Relaxed structures from a DFT study of interstitial O near the interface of amorphous HfO2 on amorphous InGa3Zn2O8

They can include metastable forms and reference structures, such as a clean host or a free molecule. Learned potentials proposed many of the starting structures, and made any amorphous part.

A periodic cell (Ga30Hf40In10O161Zn20, charge -1, net moment 1 μB), relaxed in r2SCAN:
261
Lattice="11 0 0 0 11 0 0 0 25.96" pbc="T T T"
Ga 0.868 4.903 0.145
O 0.57 1.329 0.38
Ga 1.781 9.314 0.509
O 4.504 5.717 0.737
O 0.552 7.961 0.663
O 4.319 10.98 0.677
O 10.221 5.861 0.92
O 3.466 8.442 0.892
Zn 4.768 1.889 0.965
In 9.651 2.443 1.017
O 7.624 9.888 1.347
Zn 7.23 0.795 1.712
O 1.797 5.497 1.67
O 7.161 5.82 1.703
Zn 7.077 7.912 1.758
In 9.752 9.854 1.84
O 1.033 10.332 1.924
Ga 1.368 1.278 2.103
O 6.199 2.618 2.138
Zn 5.67 4.571 2.115
Ga 4.483 9.755 2.093
O 3.136 2.007 2.155
Ga 0.44 6.789 2.191
O 9.052 7.781 2.334
O 0.578 3.01 2.392
In 3.421 6.756 2.428
O 9.285 0.886 2.476
Ga 8.897 5.6 2.485
O 8.909 3.712 2.553
Zn 2.572 3.822 2.678
O 5.215 8.05 2.846
O 5.753 0.05 3.007
O 1.656 7.855 3.098
O 4.186 4.884 3.373
O 10.579 5.8 3.539
O 3.338 10.139 3.493
Zn 7.548 2.856 3.597
Zn 4.033 1.005 3.677
Ga 1.492 9.65 3.711
Ga 0.124 4.066 3.859
O 10.273 9.656 3.995
O 1.16 0.738 4.056
O 8.159 6.041 4.266
In 10.069 0.81 4.49
In 9.053 7.934 4.472
Ga 6.737 10.63 4.479
O 1.857 4.239 4.582
Ga 5.431 7.858 4.694
O 7.082 8.864 4.706
O 3.434 6.889 4.86
O 8.008 0.954 4.952
O 10.211 2.966 5.031
O 6.601 3.543 5.084
Ga 3.42 5.035 5.152
O 3.684 1.957 5.257
Ga 7.207 5.18 5.529
O 1.597 9.301 5.578
O 5.869 6.412 5.707
O 5.861 0.224 5.99
In 1.896 1.247 5.996
Ga 2.74 8.015 6.115
Zn 5.059 2.899 6.152
O 4.557 8.674 6.338
O 9.723 7.892 6.446
O 10.805 0.331 6.554
Zn 10.986 9.327 6.654
Ga 7.44 1.099 6.767
Ga 10.439 3.395 6.794
O 4.055 4.518 6.831
Ga 4.726 10.361 7.113
O 1.052 2.651 7.306
O 10.525 5.139 7.3
O 7.928 5.185 7.258
O 3.018 0.007 7.381
Zn 5.653 7.223 7.4
O 6.303 2.322 7.57
O 9.085 2.314 7.574
Ga 9.114 6.606 7.61
O 2.031 7.421 7.707
O 8.303 10.754 7.793
Ga 9.922 0.629 8.206
O 7.397 7.638 8.228
Zn 0.925 5.876 8.273
O 0.382 9.811 8.649
O 5.762 10.385 8.62
In 7.689 3.602 8.668
Ga 4.203 4.661 8.761
O 4.545 6.652 8.879
Ga 7.442 9.411 8.855
Ga 2.183 10.332 8.884
Zn 1.765 2.654 9.011
O 3.765 2.865 9.144
Zn 5.458 1.539 9.175
O 10.2 6.897 9.204
Ga 2.85 7.386 9.44
O 6.007 4.618 9.572
O 2.369 5.461 9.593
O 3.452 9.175 9.564
O 1.94 0.772 9.957
O 9.912 1.002 10.039
Ga 10.718 8.685 10.008
O 7.176 2.042 10.085
O 8.947 9.324 10.126
In 6.327 6.637 10.181
O 8.867 4.156 10.437
O 6.431 8.829 10.485
O 1.338 7.833 10.595
Ga 9.562 5.865 10.675
Ga 4.867 9.89 10.653
O 4.83 0.712 10.776
O 1.149 3.141 10.76
Ga 8.31 0.928 11.015
Zn 0.492 0.44 11.143
In 3.3 2.002 11.203
O 8.152 6.852 11.18
Ga 1.854 4.812 11.409
Zn 7.227 3.469 11.548
O 3.55 4.029 11.689
O 10.983 5.319 11.684
Ga 7.961 8.801 11.688
O 5.085 6.686 11.863
O 0.088 9.604 11.857
In 10.28 3.143 12.026
O 7.708 10.676 12.218
O 4.523 9.371 12.371
O 8.354 2.104 12.501
Ga 4.742 5.066 12.531
Ga 1.145 8.042 12.491
O 10.98 1.288 12.816
O 2.117 6.321 12.814
O 2.801 0.932 12.913
O 6.248 4.131 12.975
Zn 5.699 8.065 13.185
O 1.284 3.711 13.338
O 10.597 7.406 13.398
O 7.605 8.236 13.378
Zn 10.382 10.411 13.475
Zn 3.473 10.224 13.622
O 9.712 4.204 13.808
Hf 0.261 5.521 13.875
O 2.119 8.621 14.048
Hf 7.431 0.807 14.099
Hf 1.563 1.927 14.111
O 4.311 5.249 14.377
Zn 8.936 7.454 14.537
O 5.745 2.032 14.712
Hf 3.191 6.934 14.712
O 8.942 10.679 14.748
O 4.933 7.948 14.963
O 0.555 10.815 15.05
Hf 5.756 4.025 15.053
O 8.481 2.136 15.349
O 6.141 10.615 15.26
O 1.673 5.678 15.368
O 3.041 2.439 15.483
O 3.32 10.578 15.511
O 7.348 5.067 15.589
O 10.086 5.958 15.612
O 0.395 2.212 15.761
Hf 9.153 4.09 15.816
Hf 9.956 0.854 16.132
Hf 4.614 0.989 16.114
O 7.973 7.897 16.151
Hf 1.584 9.471 16.155
Hf 6.184 8.862 16.426
O 2.722 7.686 16.599
O 0.012 8.119 16.697
O 5.42 3.958 17.035
Hf 1.847 3.016 17.145
O 10.971 4.134 17.061
Hf 0.701 6.218 17.093
O 5.501 7.183 17.549
O 10.146 10.387 17.516
O 5.96 1.209 17.604
O 8.454 4.263 17.718
Hf 9.153 8.499 17.746
Hf 6.869 5.623 17.819
O 9.527 1.82 17.913
O 3.515 1.889 17.875
O 4.955 9.714 17.903
O 7.511 9.708 17.894
O 2.175 10.13 17.873
O 2.202 4.848 18.013
Hf 3.704 8.085 18.445
O 1.07 1.83 18.551
O 8.257 6.847 18.67
Hf 5.291 2.842 18.808
Hf 10.082 3.64 18.913
O 10.767 5.774 18.911
O 1.672 7.527 18.977
Hf 6.415 10.938 19.22
Hf 10.06 0.397 19.295
Hf 2.681 0.524 19.312
O 6.11 4.763 19.445
O 10.148 8.447 19.544
O 3.857 6.461 19.681
O 6.931 2.098 19.791
Hf 1.796 5.637 19.934
O 4.633 0.941 19.983
O 3.271 9.427 20.08
O 0.808 10.793 20.131
O 8.347 10.789 20.142
O 0.741 3.917 20.331
O 8.87 4.52 20.258
O 4.198 3.446 20.428
O 9.883 2.075 20.479
Hf 9.474 6.505 20.462
Hf 0.989 8.789 20.517
O 6.122 9.728 20.879
O 2.359 1.611 21.139
Hf 4.763 5.336 21.207
Hf 7.601 3.287 21.284
O 0.432 6.817 21.266
O 8.015 7.673 21.29
Hf 0.565 2.32 21.564
O 2.668 5.597 21.753
Hf 8.101 9.607 21.829
Hf 4.39 9.037 21.878
O 10.273 9.591 21.864
Hf 4.212 2.005 22
O 6.683 4.942 22.015
O 5.273 7.16 22.047
O 2.31 8.442 22.132
O 9.198 5.738 22.441
O 6.228 2.123 22.481
O 4.239 10.957 22.526
O 8.673 2.868 22.944
O 4.258 3.969 22.884
Hf 7.328 6.697 23.005
Hf 1.648 6.78 23.087
O 0.489 3.489 23.153
O 0.4 0.937 23.251
O 6.777 8.834 23.353
O 8.567 10.898 23.472
Hf 10.568 10.172 23.729
O 8.725 8.377 23.794
Hf 9.614 4.395 23.947
O 0.365 8.268 23.94
O 3.178 1.725 24.015
O 4.24 8.907 24.04
Hf 7.154 2.042 24.367
O 3.132 6.337 24.395
O 0.301 5.837 24.49
O 5.827 5.889 24.485
Hf 3.939 10.858 24.567
O 6.074 0.24 24.699
Hf 1.271 2.172 24.682
Hf 4.16 4.436 24.777
O 8.528 6.094 24.763
O 1.961 10.347 24.986
Hf 7.568 9.909 25.155
O 8.122 3.626 25.273
Hf 4.67 7.416 25.342
Hf 10.079 7.416 25.256
O 5.45 2.949 25.36
O 10.715 3.514 25.529
O 2.337 3.827 25.474
O 9.72 9.584 25.662
Zn 7.156 5.205 25.845
O 8.19 1.087 25.904
O 6.404 8.264 25.874

A periodic cell (Ga30Hf40In10O161Zn20, charge -1, net moment 1 μB), relaxed in r2SCAN:
261
Lattice="11 0 0 0 11 0 0 0 25.96" pbc="T T T"
O 8.243 1.489 0.031
Ga 0.89 4.918 0.1
O 0.593 1.385 0.449
Ga 1.759 9.35 0.511
O 4.318 0.005 0.691
O 0.486 8.034 0.683
O 4.478 5.727 0.781
O 10.187 5.906 0.932
O 3.439 8.458 0.912
Zn 4.758 1.916 0.974
In 9.79 2.522 1.162
O 7.575 10.009 1.156
O 1.779 5.514 1.643
Zn 7.213 0.85 1.657
O 7.141 5.808 1.704
Zn 7.025 7.921 1.733
In 9.713 9.872 1.789
O 1.038 10.357 1.94
Zn 5.644 4.582 2.142
Ga 4.47 9.782 2.104
Ga 1.408 1.28 2.152
O 3.15 2.038 2.19
O 6.188 2.641 2.151
Ga 0.444 6.804 2.165
O 8.922 7.868 2.322
O 9.273 0.88 2.493
O 0.588 3.035 2.462
Ga 8.876 5.641 2.484
In 3.413 6.773 2.453
O 8.924 3.757 2.63
Zn 2.553 3.852 2.705
O 5.229 8.081 2.841
O 5.766 0.069 3.006
O 1.655 7.859 3.096
O 4.168 4.899 3.399
O 10.558 5.872 3.541
O 3.335 10.161 3.509
Zn 7.538 2.86 3.613
Zn 4.054 1.024 3.704
Ga 1.475 9.651 3.712
Ga 0.094 4.132 3.902
O 10.281 9.655 3.97
O 1.157 0.751 4.075
O 8.137 6.078 4.264
In 10.066 0.809 4.497
In 9.046 7.962 4.469
Ga 6.736 10.662 4.489
O 1.831 4.32 4.601
Ga 5.438 7.886 4.7
O 7.079 8.898 4.728
O 3.448 6.927 4.859
O 8.007 0.985 4.962
O 10.213 2.983 5.05
O 6.584 3.57 5.086
Ga 3.413 5.072 5.174
O 3.668 1.992 5.266
Ga 7.202 5.202 5.531
O 1.59 9.313 5.58
O 5.865 6.434 5.713
O 5.85 0.259 5.993
In 1.892 1.252 6.01
Ga 2.746 8.044 6.122
Zn 5.05 2.923 6.165
O 4.562 8.697 6.347
O 9.719 7.904 6.446
O 10.798 0.335 6.558
Zn 10.987 9.329 6.668
Ga 7.439 1.122 6.779
Ga 10.435 3.404 6.812
O 4.048 4.544 6.845
Ga 4.73 10.383 7.121
O 1.045 2.652 7.32
O 7.931 5.196 7.257
O 10.528 5.152 7.305
O 3.016 0.017 7.385
Zn 5.651 7.24 7.408
O 6.299 2.344 7.577
O 9.08 2.323 7.586
Ga 9.114 6.62 7.614
O 2.038 7.432 7.708
O 8.299 10.766 7.793
Ga 9.919 0.638 8.211
O 7.399 7.649 8.23
Zn 0.929 5.889 8.275
O 5.767 10.402 8.626
In 7.685 3.62 8.676
O 0.385 9.815 8.653
Ga 4.197 4.675 8.775
O 4.548 6.669 8.887
Ga 7.444 9.421 8.857
Ga 2.184 10.34 8.89
Zn 1.769 2.661 9.019
O 3.766 2.873 9.146
Zn 5.458 1.558 9.186
O 10.203 6.907 9.209
Ga 2.854 7.398 9.444
O 6.004 4.631 9.576
O 2.375 5.468 9.593
O 3.456 9.187 9.565
O 1.939 0.778 9.963
O 9.916 1.008 10.043
Ga 10.719 8.691 10.013
O 7.179 2.054 10.09
O 8.948 9.335 10.125
In 6.33 6.646 10.187
O 8.868 4.165 10.438
O 6.433 8.837 10.486
O 1.343 7.837 10.597
Ga 9.566 5.871 10.68
Ga 4.871 9.9 10.656
O 4.832 0.722 10.783
O 1.157 3.147 10.768
Ga 8.313 0.937 11.016
Zn 0.495 0.438 11.15
In 3.298 2.007 11.21
O 8.158 6.862 11.18
Ga 1.861 4.82 11.413
Zn 7.238 3.478 11.559
O 3.557 4.033 11.691
O 10.986 5.317 11.687
Ga 7.964 8.811 11.689
O 5.088 6.684 11.867
O 0.083 9.598 11.858
In 10.289 3.143 12.033
O 7.71 10.683 12.217
O 4.524 9.37 12.368
O 8.361 2.108 12.503
Ga 4.75 5.065 12.539
Ga 1.145 8.034 12.492
O 10.978 1.282 12.819
O 2.118 6.312 12.812
O 2.794 0.922 12.907
O 6.257 4.135 12.986
Zn 5.703 8.067 13.181
O 1.284 3.7 13.348
O 10.6 7.397 13.4
O 7.609 8.243 13.379
Zn 10.376 10.407 13.476
Zn 3.463 10.214 13.614
O 9.713 4.201 13.812
Hf 0.267 5.512 13.882
O 2.121 8.608 14.045
Hf 7.433 0.812 14.101
Hf 1.566 1.913 14.118
O 4.313 5.241 14.382
Zn 8.945 7.452 14.533
O 5.746 2.031 14.719
Hf 3.198 6.931 14.719
O 8.937 10.676 14.752
O 4.947 7.934 14.96
O 0.551 10.801 15.047
Hf 5.756 4.021 15.066
O 6.139 10.608 15.235
O 8.486 2.134 15.354
O 1.684 5.671 15.369
O 3.048 2.425 15.481
O 3.3 10.567 15.499
O 7.354 5.06 15.602
O 10.101 5.945 15.619
O 0.403 2.195 15.77
Hf 9.158 4.085 15.823
Hf 9.957 0.844 16.137
Hf 4.612 0.959 16.11
O 7.991 7.875 16.15
Hf 1.583 9.46 16.158
Hf 6.2 8.857 16.405
O 2.74 7.685 16.601
O 0.021 8.101 16.699
O 5.415 3.993 17.048
O 10.983 4.121 17.065
Hf 0.714 6.202 17.096
Hf 1.857 2.993 17.151
O 10.168 10.377 17.516
O 5.976 1.238 17.573
O 5.533 7.207 17.57
O 8.47 4.264 17.73
Hf 9.171 8.491 17.743
Hf 6.885 5.626 17.826
O 4.951 9.757 17.829
O 9.535 1.807 17.919
O 3.522 1.858 17.865
O 7.53 9.717 17.856
O 2.167 10.113 17.879
O 2.215 4.827 18.011
Hf 3.728 8.103 18.46
O 1.078 1.816 18.561
O 8.277 6.847 18.678
Hf 5.29 2.845 18.796
Hf 10.104 3.631 18.917
O 10.794 5.766 18.922
O 1.704 7.518 18.974
Hf 6.431 10.953 19.163
Hf 10.069 0.377 19.302
Hf 2.7 0.494 19.316
O 6.144 4.748 19.463
O 10.178 8.447 19.536
O 3.881 6.446 19.667
O 6.937 2.114 19.766
Hf 1.824 5.621 19.93
O 4.648 0.946 19.976
O 3.3 9.433 20.073
O 8.333 10.8 20.122
O 0.813 10.781 20.156
O 0.761 3.903 20.341
O 8.906 4.529 20.265
O 4.173 3.442 20.398
O 9.898 2.064 20.474
Hf 9.5 6.525 20.471
Hf 1.053 8.78 20.503
O 6.101 9.683 20.728
O 2.364 1.573 21.144
Hf 7.602 3.32 21.246
Hf 4.778 5.315 21.19
O 0.465 6.834 21.266
O 8.004 7.665 21.287
Hf 0.574 2.299 21.561
O 2.683 5.591 21.751
Hf 8.016 9.604 21.793
O 10.2 9.569 21.869
Hf 4.204 1.987 21.974
O 6.702 4.949 22.025
Hf 4.542 9.032 21.97
O 5.25 7.089 22.087
O 2.375 8.445 22.122
O 6.227 2.123 22.438
O 9.234 5.768 22.439
O 4.314 10.968 22.565
O 8.668 2.867 22.914
O 4.262 3.939 22.856
Hf 7.295 6.759 23.017
Hf 1.675 6.814 23.065
O 6.547 8.96 23.147
O 0.497 3.469 23.155
O 0.362 0.927 23.259
O 8.504 10.892 23.472
Hf 10.528 10.156 23.704
Hf 9.636 4.385 23.891
O 8.689 8.263 23.888
O 3.156 1.729 23.992
O 0.419 8.3 23.956
O 4.133 8.913 24.133
Hf 7.119 1.99 24.282
O 3.112 6.293 24.407
O 0.307 5.848 24.471
O 5.781 5.849 24.5
Hf 3.93 10.875 24.591
O 6.122 0.245 24.747
Hf 1.263 2.141 24.694
Hf 4.158 4.397 24.739
O 8.514 5.992 24.753
Hf 7.504 9.721 24.989
O 1.949 10.449 25.032
O 8.06 3.627 25.235
Hf 10.074 7.409 25.21
O 5.433 2.909 25.328
Hf 4.593 7.38 25.362
O 10.697 3.545 25.533
O 2.334 3.805 25.468
O 9.672 9.616 25.618
O 6.397 8.151 25.829
Zn 7.116 5.211 25.851

A periodic cell (Ga30Hf40In10O161Zn20, charge -1, net moment 1 μB), relaxed in r2SCAN:
261
Lattice="11 0 0 0 11 0 0 0 25.96" pbc="T T T"
Ga 0.886 4.859 0.108
Ga 1.746 9.327 0.431
O 0.567 1.336 0.451
O 4.495 5.711 0.712
O 4.389 10.993 0.677
O 10.355 5.9 0.87
O 3.449 8.474 0.913
Zn 4.829 1.886 0.98
In 9.779 2.448 1.112
O 0.094 8.365 1.118
O 7.697 9.927 1.278
O 1.82 5.543 1.621
Zn 7.312 0.833 1.698
O 7.16 5.782 1.692
Zn 6.996 7.903 1.759
In 9.71 9.756 1.906
Zn 5.671 4.545 2.034
O 1.31 10.387 1.96
Ga 1.459 1.273 2.135
Ga 4.501 9.757 2.078
O 3.204 2.035 2.18
O 6.239 2.628 2.161
Ga 0.488 6.808 2.245
O 0.637 3.025 2.417
In 3.472 6.745 2.411
O 9.335 0.843 2.479
O 8.827 7.694 2.453
O 8.959 3.751 2.585
Ga 8.845 5.652 2.593
Zn 2.595 3.849 2.683
O 5.228 8.039 2.856
O 5.834 0.059 2.973
O 1.76 7.837 3.113
O 4.218 4.892 3.369
O 10.585 5.821 3.528
Zn 7.569 2.896 3.612
O 3.502 10.124 3.606
Zn 4.129 1.03 3.688
Ga 1.664 9.652 3.693
Ga 0.126 4.082 3.87
O 10.173 9.627 4.028
O 1.183 0.721 4.084
O 8.206 5.967 4.396
In 10.085 0.769 4.5
Ga 6.734 10.641 4.492
O 1.863 4.296 4.574
In 8.946 7.942 4.559
Ga 5.366 7.86 4.722
O 7.009 8.873 4.792
O 3.467 6.895 4.896
O 8.023 0.946 4.965
O 10.236 2.952 5.03
O 6.615 3.505 5.129
O 3.68 1.996 5.239
Ga 3.449 5.036 5.155
Ga 7.168 5.148 5.604
O 1.591 9.274 5.553
O 5.867 6.416 5.729
O 5.838 0.261 5.986
In 1.904 1.275 5.996
Ga 2.725 8.004 6.142
Zn 5.054 2.879 6.181
O 4.532 8.675 6.385
O 9.7 7.898 6.495
O 10.81 0.329 6.567
Zn 10.978 9.328 6.622
Ga 7.444 1.114 6.768
Ga 10.427 3.386 6.795
O 4.064 4.513 6.841
Ga 4.717 10.376 7.108
O 1.055 2.672 7.303
O 10.499 5.131 7.307
O 7.894 5.181 7.328
O 3.004 0.017 7.374
Zn 5.632 7.235 7.415
O 6.298 2.316 7.596
O 9.079 2.305 7.58
Ga 9.097 6.595 7.638
O 2.002 7.411 7.72
O 8.287 10.752 7.796
Ga 9.915 0.607 8.212
O 7.375 7.637 8.247
Zn 0.906 5.858 8.279
O 0.363 9.806 8.646
O 5.745 10.39 8.624
In 7.683 3.583 8.697
Ga 4.196 4.649 8.772
O 4.526 6.637 8.886
Ga 7.425 9.413 8.858
Ga 2.165 10.328 8.871
Zn 1.749 2.647 9.015
O 3.751 2.854 9.148
Zn 5.45 1.52 9.186
O 10.185 6.885 9.224
Ga 2.832 7.377 9.448
O 5.991 4.601 9.607
O 2.348 5.451 9.599
O 3.433 9.17 9.551
O 1.926 0.763 9.954
O 9.903 0.994 10.044
Ga 10.702 8.679 10.004
O 7.167 2.022 10.098
O 8.93 9.317 10.128
In 6.315 6.631 10.176
O 8.857 4.143 10.459
O 6.412 8.828 10.489
O 1.323 7.831 10.599
Ga 4.843 9.882 10.646
Ga 9.543 5.858 10.691
O 4.82 0.704 10.791
O 1.128 3.129 10.762
Ga 8.306 0.912 11.021
Zn 0.486 0.431 11.148
In 3.285 1.992 11.2
O 8.132 6.844 11.19
Ga 1.833 4.799 11.409
Zn 7.201 3.453 11.549
O 3.526 4.017 11.696
O 10.969 5.31 11.689
Ga 7.943 8.79 11.69
O 5.054 6.684 11.845
O 0.064 9.597 11.857
In 10.259 3.134 12.024
O 7.705 10.662 12.224
O 4.483 9.357 12.359
O 8.328 2.091 12.509
Ga 4.722 5.065 12.514
Ga 1.116 8.036 12.489
O 10.949 1.279 12.815
O 2.094 6.314 12.817
O 2.769 0.919 12.903
O 6.234 4.144 12.965
Zn 5.668 8.057 13.165
O 1.258 3.7 13.339
O 10.568 7.392 13.39
O 7.572 8.227 13.381
Zn 10.338 10.403 13.465
Zn 3.442 10.213 13.612
O 9.688 4.195 13.807
Hf 0.239 5.51 13.874
O 2.087 8.615 14.045
Hf 7.408 0.806 14.091
Hf 1.537 1.914 14.107
O 4.289 5.247 14.361
Zn 8.902 7.423 14.525
O 5.721 2.033 14.688
Hf 3.161 6.922 14.699
O 8.908 10.668 14.753
O 4.9 7.942 14.943
Hf 5.735 4.025 15.033
O 0.52 10.807 15.036
O 6.101 10.613 15.235
O 8.458 2.131 15.346
O 1.652 5.664 15.368
O 3.023 2.445 15.463
O 3.279 10.583 15.498
O 7.33 5.062 15.577
O 10.063 5.951 15.609
O 0.384 2.198 15.766
Hf 9.13 4.084 15.814
Hf 9.931 0.849 16.123
Hf 4.579 0.995 16.087
O 7.93 7.853 16.143
Hf 1.551 9.467 16.137
Hf 6.155 8.858 16.388
O 2.695 7.685 16.586
O 10.982 8.114 16.678
O 5.387 3.972 17.008
Hf 1.831 3.023 17.134
O 10.95 4.13 17.054
Hf 0.681 6.215 17.091
O 5.469 7.199 17.535
O 10.111 10.383 17.506
O 5.943 1.235 17.564
O 8.433 4.269 17.718
Hf 9.122 8.494 17.715
O 3.494 1.884 17.848
Hf 6.851 5.643 17.79
O 7.474 9.701 17.842
O 9.513 1.819 17.901
O 4.917 9.733 17.866
O 2.117 10.134 17.863
O 2.177 4.848 18.013
Hf 3.682 8.081 18.42
O 1.064 1.852 18.562
O 8.232 6.856 18.674
Hf 5.262 2.874 18.782
Hf 10.064 3.64 18.905
O 10.742 5.771 18.905
O 1.646 7.52 18.949
Hf 6.349 10.947 19.14
Hf 10.007 0.384 19.288
Hf 2.652 0.53 19.289
O 6.061 4.798 19.396
O 10.131 8.447 19.504
O 3.825 6.477 19.666
O 6.895 2.138 19.763
O 4.614 0.948 19.946
Hf 1.768 5.638 19.948
O 3.225 9.427 20.052
O 0.764 10.801 20.147
O 8.25 10.825 20.06
O 0.719 3.919 20.342
O 8.866 4.532 20.262
O 9.867 2.069 20.449
O 4.156 3.463 20.397
Hf 9.456 6.514 20.454
Hf 0.974 8.778 20.459
O 6.047 9.711 20.826
O 2.371 1.583 21.128
Hf 4.728 5.345 21.188
O 0.411 6.832 21.249
Hf 7.602 3.268 21.27
O 8.023 7.685 21.302
Hf 0.575 2.281 21.522
Hf 7.936 9.634 21.74
O 2.65 5.648 21.755
O 10.076 9.623 21.773
Hf 4.318 9.045 21.866
Hf 4.228 2.015 21.976
O 6.636 4.918 21.957
O 5.262 7.191 22.026
O 2.254 8.507 22.125
O 6.243 2.139 22.478
O 9.122 5.726 22.483
O 4.268 10.966 22.508
O 4.272 3.965 22.849
O 8.747 2.781 22.871
Hf 7.243 6.666 22.977
O 0.553 3.412 23.136
Hf 1.653 6.848 23.145
O 0.383 0.927 23.216
O 7.098 8.717 23.438
O 8.477 10.861 23.4
O 0.022 8.247 23.604
Hf 10.412 10.245 23.599
Hf 9.737 4.335 23.807
O 3.246 1.768 23.978
O 4.208 8.935 24.025
O 3.228 6.211 24.289
Hf 7.179 2.174 24.372
O 0.279 5.764 24.392
O 5.841 5.952 24.478
Hf 3.979 10.898 24.566
O 6.105 0.32 24.696
Hf 1.318 2.046 24.706
Hf 4.157 4.401 24.753
O 8.491 6.748 24.766
O 8.069 3.974 24.944
O 2.002 10.615 25.047
O 1.495 7.895 25.082
Hf 7.446 9.882 25.131
Hf 4.568 7.417 25.328
O 9.531 9.455 25.34
O 5.503 2.981 25.39
Hf 10.274 7.431 25.365
O 10.699 3.48 25.503
O 2.34 3.763 25.475
Zn 7.292 5.507 25.781
O 8.242 1.354 25.917
O 6.223 8.365 25.956
